Computed values

## gas-phase reaction Nb2I10 → 2 NbI5
optB88-vdW//PBE0-D3(BJ) results
remark: not checked against measurements
ΔH_diss(298 K): 55.5 kJ/mol

## gas-phase reaction [Ba(OMe)2]2 → 2 Ba(OMe)2
r2SCAN-D4//PBE0-D3(BJ) results
remark: not checked against measurements
enthalpy of dissociation at 298 K: 194.7 kJ/mol

## the gas-phase reaction [Ga(OMe)]2 → 2 Ga(OMe)
ωB97M-V//PBE0-D3(BJ) results
remark: not checked against measurements
enthalpy of dissociation at 298 K: 122.4 kJ/mol
reaction Gibbs free energy at 298 K and 1 bar: 71 kJ/mol
reaction Gibbs free energy at 500 K and 1 bar: 36 kJ/mol
reaction Gibbs free energy at 700 K and 1 bar: 3 kJ/mol

## the gas-phase reaction [SnCl2]2 → 2 SnCl2
CCSD(T)//PBE0-D3(BJ) results
enthalpy of dissociation at 298 K: 105.8 kJ/mol

## gas-phase reaction [MgMe2]2 → 2 MgMe2
ωB97M-V//PBE0-D3(BJ) results
remark: not checked against measurements
enthalpy of dissociation at 298 K: 98.4 kJ/mol
reaction Gibbs free energy at 298 K and 1 bar: 61 kJ/mol
reaction Gibbs free energy at 500 K and 1 bar: 33 kJ/mol
reaction Gibbs free energy at 700 K and 1 bar: 6 kJ/mol

## gas-phase reaction [Ag(iPr-amd)]2 → 2 Ag(iPr-amd), iPr-amd: N,N'-diisopropylacetamidinato
PBE0-D3(BJ) results
remark: not checked against measurements
enthalpy of dissociation at 298 K: 306.1 kJ/mol
entropy change of the reaction at 298 K and 1 bar: 241 J/(mol K)

## gas-phase reaction [IrCl(CO)2]2 → 2 IrCl(CO)2
ωB97M(2)//PBE0-D3(BJ) results
remark: not checked against measurements
enthalpy of dissociation at 298 K: 247.2 kJ/mol

## gas-phase reaction [Lu(OiPr)3]2 → 2 Lu(OiPr)3
ωB97M(2)//PBE0-D3(BJ) results
remark: not checked against measurements
enthalpy of dissociation at 298 K: 319.4 kJ/mol

## gas-phase reaction Ru3(CO)12 → 3 Ru(CO)4
PBE0-D3(BJ) results
remark: not checked against measurements
ΔH_diss(298 K): 367.8 kJ/mol
ΔrS(298 K, 1 bar): 423 J/(mol K)

## gas-phase reaction Zr2F8 → 2 ZrF4
rev-vdW-DF2//PBE0-D3(BJ) results
remark: not checked against measurements
ΔH_diss(298 K): 73.9 kJ/mol

## gas-phase reaction [Ag(NH2)]2 → 2 Ag(NH2)
ωB97M-V//PBE0-D3(BJ) in PySCF results
remark: not checked against measurements
enthalpy of dissociation at 298 K: 197.8 kJ/mol

## gas-phase reaction Mo2Cl10 → 2 MoCl5
CCSD(T)//PBE0-D3(BJ) results
remark: not checked against measurements; a ground state's spin is unsure
ΔH_diss(298 K): 63.7 kJ/mol

## gas-phase reaction [Y(tBu)3]2 → 2 Y(tBu)3
ωB97M(2)//PBE0-D3(BJ) results
remark: not checked against measurements
enthalpy of dissociation at 298 K: 196.4 kJ/mol

## gas-phase reaction [GaCl2(SH)]2 → 2 GaCl2(SH)
CCSD(T)//PBE0-D3(BJ) results
remark: not checked against measurements
enthalpy of dissociation at 298 K: 121.5 kJ/mol

## gas-phase reaction [BH2(SMe)]2 → 2 BH2(SMe)
ωB97M-V//PBE0-D3(BJ) results
remark: not checked against measurements
enthalpy of dissociation at 298 K: 82.0 kJ/mol
reaction Gibbs free energy at 298 K and 1 bar: 25 kJ/mol
reaction Gibbs free energy at 500 K and 1 bar: -13 kJ/mol
reaction Gibbs free energy at 700 K and 1 bar: -50 kJ/mol

## the gas-phase reaction [BMe2(OH)]2 → 2 BMe2(OH)
ωB97M-V//PBE0-D3(BJ) results
remark: not checked against measurements; the dimer is a loose pair
enthalpy of dissociation at 298 K: 20.0 kJ/mol
reaction Gibbs free energy at 298 K and 1 bar: -22 kJ/mol
reaction Gibbs free energy at 500 K and 1 bar: -54 kJ/mol
reaction Gibbs free energy at 700 K and 1 bar: -85 kJ/mol

## gas-phase reaction [Ga(CF3)3]2 → 2 Ga(CF3)3
r2SCAN-D4//PBE0-D3(BJ) results
remark: the dimer is a loose pair
enthalpy of dissociation at 298 K: 92.0 kJ/mol

## the gas-phase reaction W2O4Cl4 → 2 WO2Cl2
PBE0-D3(BJ) results
remark: not checked against measurements
ΔH_diss(298 K): 66.0 kJ/mol
ΔrS(298 K, 1 bar): 196 J/(mol K)

## the gas-phase reaction [ZnH(NMe2)]2 → 2 ZnH(NMe2)
r2SCAN-D4//PBE0-D3(BJ) results
remark: not checked against measurements
enthalpy of dissociation at 298 K: 136.1 kJ/mol

## gas-phase reaction [BH2(NMe2)]2 → 2 BH2(NMe2)
CCSD(T)//PBE0-D3(BJ) results
remark: not checked against measurements
enthalpy of dissociation at 298 K: 83.5 kJ/mol

## gas-phase reaction [Ga(tBu)3]2 → 2 Ga(tBu)3
r2SCAN-D4//PBE0-D3(BJ) results
remark: the dimer is a loose pair
enthalpy of dissociation at 298 K: 36.3 kJ/mol

## gas-phase reaction Ru2F10 → 2 RuF5
ωB97M(2)//PBE0-D3(BJ) results
remark: not checked against measurements; a ground state's spin is unsure
ΔH_diss(298 K): 201.8 kJ/mol

## gas-phase reaction [InH2I]2 → 2 InH2I
r2SCAN-D4//PBE0-D3(BJ) results
remark: not checked against measurements
enthalpy of dissociation at 298 K: 111.7 kJ/mol

## gas-phase reaction [InH2Et]2 → 2 InH2Et
ωB97M(2)//PBE0-D3(BJ) results
remark: not checked against measurements
enthalpy of dissociation at 298 K: 105.0 kJ/mol